Zn6Zr5Y [Immm], neutral zinc vacancy (next to 1 Y, 6 Zn and 7 Zr), supercell of 24 atoms
functional: PBEsol
density of electronic states g(E) within roughly 0.4 eV on either side of the Fermi level: 0.780 states/eV per atom